DFT results

Crystal & Symmetry & System & Method & Remark & Result \\
\hline
initially bare Pt(111), after adsorbing 5.0 Cl per nm² & - & 0.80 nm² cell & r²SCAN+rVV10 & r2SCAN+rVV10's magnetism here may be an artefact & number of cleaved back bonds in the supercell 0.0 \\
clean TiSi$_2$(001) with the C54 structure & - & reaction Ru(tmm)(CO)3 → Ru(CO)3* + tmm* (Ru(tmm)(CO)3 = tricarbonyl(trimethylenemethane)ruthenium) at a full inhibitor layer of aniline (bound by aniline → C6H6N* + H*; 4.5 per nm²), in-plane cell area 1.57 nm² & rev-vdW-DF2//r²SCAN+rVV10 & not checked against measurements; from a constrained structure, not a true saddle; the inhibitors move aside, over an unknown barrier; the slab has a lower form & transition-state level, with the zero of energy at the separated reactants 3.63 eV; transition-state energy relative to the adsorbed state 3.97 eV; transition-state destabilization by the inhibitor (positive if raised), inhibited minus uninhibited surface at their respective best sites 6.08 eV \\
interstitial vanadium inside the layer in free-standing monolayer 2H-WSe2 & - & - & HSE06 & the same atoms are lower as another defect; such values missed their lab check & (+1/0) level relative to the valence band maximum 1.00 eV; donor ionization energy (+1/0) 1.08 eV; Fermi-level position of the +1/0 charge-state transition, with the vacuum level as zero -4.48 eV; acceptor ionization energy (0/-1) 2.10 eV; (0/-1) level's depth below the conduction band minimum -0.03 eV; Fermi-level position of the 0/-1 charge-state transition, with the vacuum level as zero -3.37 eV \\
interstitial O atom in the vicinity of the a-HfO$_2$/a-InGaZnO$_4$ interface & - & 3.9 Å into the amorphous HfO2 from interface 1, bonded to 3 Hf + 1 O at charge +2, bonded to 3 Hf at charge -2, Fermi level at the VBM of amorphous InGaZnO4, against O2 molecules & HSE06 & one site in one model; includes a wider rearrangement of the stack; the defect moves or rebonds away from this site; not converged with the cell's size; its depth differs with its charge; not checked against measurements & defect formation energy E$_f$ for q = -2 4.10 eV \\
surface dissociation step C$_2$H$_2$(ad) → 2 CH(ad) on molybdenum(110) & - & - & harmonic transition-state theory on rev-vdW-DF2 & this method missed its lab check on barriers & log10 of the rate constant of the forward reaction in s⁻¹ at 200 °C 2.5; log10 of the rate constant of the forward reaction in s⁻¹ at 300 °C 4.4; log10 of the rate constant of the forward reaction in s⁻¹ at 400 °C 5.8; log10 of the reverse rate coefficient in s⁻¹ per surface site at 300 °C, for unit coverages of the reacting species 3.0; log10 of the reactive uptake coefficient per gas-surface collision at T = 300 °C 0.0 \\
hexagonal 2H-WS$_2$ (P63/mmc) with S sites 1.56% occupied by P (5.7×10²⁰ dopants/cm³) & - & layered bulk, neutral dopants in a periodic supercell, undoped r2SCAN+rVV10 lattice parameters, without SOC & TASK on r²SCAN+rVV10 geometries & the same calculation in HSE06 missed its lab check & theoretical change in the gap between the host-like VBM and CBM on doping -0.064 eV \\
silicon interstitial embedded in the layer of an unsupported 2H-WS$_2$ monolayer & - & - & rev-vdW-DF2 & the same atoms are lower as another defect; not checked against measurements & formation energy when neutral (from diamond-structure Si) 5.15 eV \\
6.25 cat.% La + 6.25 cat.% Gd co-doped tetragonal ZrO$_2$ (P42/nmc) with compensating O vacancies on 3.12% of O sites & - & zero stress, one Zr$_{28}$La$_2$Gd$_2$O$_{62}$ special quasirandom structure (SQS) & r²SCAN+rVV10 & - & average volume per cation 34.39 Å^3 \\
beta-Si3N4 & P63/m & O on N's site next to interstitial O, charge 0, spin 1/2, on the N site with 3 Si at a mean 1.73 Å, about Cs symmetry, nucleus: Si with 4 N at 1.71 to 1.77 Å, 2.92 Å from the atom with the most spin, mean of 2 alike & HSE06 & the isotropic part lacks core polarization & ²⁹Si a$_{iso}$ 8.48 MHz; axial component b of the ²⁹Si hyperfine tensor (A∥ = a + 2b) -0.81 MHz \\
gas-phase dissociative ionization e⁻ + GaCl(NMe3) → Ga(NMe3) + Cl⁺ + 2 e⁻ & - & - & CCSD(T)//ωB97X-D3(BJ) & not checked against measurements & 0 K thermochemical limit for the reaction 17.70 eV \\
elementary step W(C$_2$H$_5$)Cl$_4$* + * → WCl$_4$* + C$_2$H$_5$* on W(110) & - & - & RPBE//rev-vdW-DF2 & this method puts whole depositions too far uphill & ΔE of reaction with adsorbates at infinite separation -0.37 eV \\
Al$_7$BN$_8$ & #8 & substitutional ruthenium on the boron site (RuB), atomically ordered alloy & DD-RSH-CAM & less sure for a partly filled d or f shell & (-1/-2) level relative to the valence band maximum 4.32 eV; (-1/-2) level's depth below the conduction band minimum 1.60 eV \\
Hf-doped In$_2$O$_3$ (Ia-3, 9.5×10²⁰ cm⁻³, 3.12% of In sites substituted) & - & periodic neutral impurity centers of point group 2, first coordination shell of 6 O, pristine r2SCAN lattice vectors, non-SOC calculation & TASK on r²SCAN geometries & the same calculation in HSE06 missed its lab check; another form is close in energy, and other methods may prefer it & Fermi energy referenced to the VBM 3.804 eV; absorption-edge blueshift 1.150 eV; optical effective mass of the conduction electrons 0.404 m₀; ħω_p 1.80 eV \\
bare WC(0001), ending in W versus methylated amorphous SiO2 (a model of SiOCH), with 2.8 Si-CH3 and 1.4 OH per nm² & - & initial uptake of bis(ethylcyclopentadienyl)ruthenium after the inhibitor aniline (100 Pa; a full layer wherever it stays), partial pressure of the precursor: 10 Pa & transition-state theory on r²SCAN+rVV10 (no better than guessing on published processes) & this method missed its lab check on sticking probabilities; first steps on ideal surfaces, not a film's selectivity; one patch of a glass that a learned potential made; the slab may have a lower form; this approach missed its lab check on selectivity; uptake on SiOCH is rough; uptake on WC(0001) may be too high & orders of magnitude in uptake-rate ratio, WC(0001) over SiOCH, at 250 °C 11.1; orders of magnitude in uptake-rate ratio, WC(0001) over SiOCH, at 350 °C 8.5 \\
(101)-oriented α-cristobalite SiO$_2$ capped with 4.9 NH$_2$ per nm² of surface & - & reaction NH2* + BuSH → SBu* + NH3 (BuSH = butanethiol), in-plane cell area 1.63 nm² & ωB97M-V//r²SCAN+rVV10 with a CCSD(T) cluster correction & r2SCAN+rVV10 missed its lab check on barriers; a higher saddle may lie on the way; the slab has a lower form; the surface is metastable, as it has a lower form & transition-state level, with the zero of energy at the separated reactants 0.49 eV \\
sublimation reaction 2 AlCl3(s) → Al2Cl6(g) & - & layered C2/m phase, primitive cell with Z = 2 & r²SCAN-D4//rev-vdW-DF2 & the same calculation in rev-vdW-DF2 missed its lab check on differences between like compounds & sublimation energy at 0 K without ZPE 117.9 kJ mol⁻¹; ΔH$_{subl}$ at T = 298 K 114.1 kJ mol⁻¹ \\
non-crystalline Ga-Zn oxide of metal composition Ga:Zn = 2:1 & - & Zn atom (bonded to 5 O; 3.19 Å from the defect) at an O vacancy (charge 0; the missing O was bonded to 3 Ga; nearest metals Ga at 1.4 Å, Ga at 1.6 Å, Ga at 2.3 Å, Zn at 3.2 Å and Ga at 3.3 Å) & LAK on r²SCAN geometries & such values missed their lab check; a learned potential made the glass & ⁶⁷Zn quadrupole coupling C_Q (eQV_zz/h) -21.8 MHz \\
a Ga vacancy with added H near the interface of amorphous SiO2 on amorphous InGaZnO4 & - & 2.6 Å into the amorphous InGaZnO4 from interface 1 & r²SCAN & one site in one model; the glass itself may hold the carrier; the same calculation in HSE06 missed its lab check & (+1/0) charge transition level above the a-InGaZnO$_4$ VBM 0.40 eV \\
the gas-phase dissociative electron attachment e⁻ + SiOF2 → SiF2⁻ + O & - & - & B2GP-PLYP-D3(BJ)//ωB97X-D3(BJ) & not checked against measurements & 0 K thermochemical limit for the reaction 4.96 eV \\
otherwise hydrogen-terminated 4H-SiC(0001) surface with steps one bilayer high & - & reaction SiCl3CH3(g) → SiCl2CH3* + Cl* (dissociative adsorption) at two neighbouring atoms of a step's edge (bare C and bare C), in-plane supercell area 2.62 nm² & RPBE//r²SCAN+rVV10 & r2SCAN+rVV10 missed its lab check on barriers; a spin crossing wasn't calculated; the saddle may be that of another motion & forward reaction barrier from the adsorbed state 1.77 eV; ΔE‡ measured from the infinitely separated reactants 2.01 eV; backward reaction barrier 1.66 eV; overall energy barrier (largest rise from any state to a later one) 2.01 eV \\
gaseous Zr(O)H⁻ & - & singlet, anion of: hydridooxozirconium & ωB97M-V//ωB97X-D3(BJ) & - & electronic energy of the triplet state with respect to the singlet state 0.30 eV \\
Hf$_{0.5}$Zr$_{0.5}$O$_2$ (Pca2₁) doped with Ti at 6.25% of the cation sublattice & - & (111)-oriented film at -2% epitaxial strain, biaxial, one Hf$_{15}$Zr$_{15}$Ti$_2$O$_{64}$ special quasirandom structure, uniform switching in which polar layers become spacers and vice versa & PBEsol & the same calculation in r2SCAN+rVV10 missed its lab check; real films switch at far lower fields & forward intrinsic coercive field (maximum-slope estimate from the switching path) 10.7 MV/cm; backward intrinsic coercive field (maximum-slope estimate from the switching path) 10.3 MV/cm \\
B-substituted wurtzite Al$_{0.67}$Sc$_{0.33}$N (16.7% cation-site substitution) & - & zero stress, one Al$_{24}$Sc$_{16}$B$_8$N$_{48}$ special quasirandom structure (SQS) & HSE06 & the same calculation in r2SCAN+rVV10 missed its lab check & k_t² 17.4 % \\
amorphous oxide with a metal composition of In:Ga:Zn = 3:1:1 & - & O atom (bonded to 3 In and 1 Zn at 1.96 to 2.32 Å), melt-quench model no. 3, without defects & HSE06 on r²SCAN geometries & such values missed their lab check; a learned potential made the glass & ¹⁷O QCC (C_Q) -2.14 MHz \\
polar orthorhombic (space group No. 29) ZrO$_2$ co-substituted with Ga (6.25% of cation sites) and Sc (6.25% of cation sites) plus compensating O-site vacancies (3.12% of O sites) & - & zero stress, single Zr$_{28}$Ga$_2$Sc$_2$O$_{62}$ SQS, single domain, axis 1 ∥ long axis, axis 3 ∥ P (fluorite reference) & PBEsol & not checked against measurements; the polar phase is strongly distorted; uncertain, as one strain is very soft & d31 piezoelectric coefficient 0.8 pm/V; d32 piezoelectric coefficient -8.0 pm/V; d15 piezoelectric coefficient -2.5 pm/V; d24 piezoelectric coefficient 18.5 pm/V \\
initially bare (110)-oriented InP after a surface uptake of 4.1 × 10¹⁴ HCl/cm² & - & 1.47 nm² slab cell & r²SCAN+rVV10 & - & number of cleaved back bonds in the supercell 0.0 \\
InGaZnO$_4$ (amorphous) & - & O atom (bonded to 1 In, 2 Ga and 1 Zn at 1.83 to 2.15 Å), melt-quench model no. 2, without defects & LAK on r²SCAN geometries & such values missed their lab check; a learned potential made the glass & ¹⁷O QCC (C_Q) -2.57 MHz \\
the reaction Ta(NH2)F4* → Ta(NH)F4* + H* on N-terminated ε-TaN(10-11) & - & - & RPBE//rev-vdW-DF2 & - & activation barrier relative to the adsorbed reactant 1.83 eV \\
amorphous oxide with a metal composition of In:Ga:Zn = 2:1:1 & - & O atom (bonded to 4 In; 3.68 Å from the defect) at an O vacancy (charge 0; the missing O was bonded to 3 In and 1 Ga; nearest metals In at 1.8 Å, Ga at 1.9 Å, In at 2.6 Å, In at 3.4 Å and In at 3.6 Å) & r²SCAN & not checked against measurements; a learned potential made the glass; with the core hole its sign may differ & initial-state O 1s core-level shift (CLS) from the mean O binding energy in the defect-free film -0.13 eV; initial-state ΔBE(O 1s) vs. the same atom without the defect -0.08 eV \\
clean (100) surface of TiN & - & reaction Hf(NEtMe)4 → Hf(NEtMe)3* + NEtMe* (dissociative adsorption), in-plane supercell area 1.16 nm² & r²SCAN+rVV10 & its electronic state is in doubt & zero-point energy correction to the adsorption energy before reaction -0.01 eV \\
Ni(dmap)2 adsorbed on Ni/Si-terminated NiSi(111) & - & dmap: 1-dimethylamino-2-propoxide & RPBE//rev-vdW-DF2 & the same calculation in rev-vdW-DF2 missed its lab check; some starts fell apart, so it may be short-lived & E$_{ad}$ (negative = bound) -0.40 eV; formation energy (reference states: Ni(s), CH$_4$(g), H$_2$O(g), NH$_3$(g), H$_2$(g)) 12.18 eV \\
gas-phase reaction TeH(NEtMe) → TeH(NHMe) + C2H4 & - & - & ωB97M(2)//PBE0-D3(BJ) & not checked against measurements & H$_{TS}$ − H$_{reactants}$ at 298 K, single step 271.3 kJ mol⁻¹ \\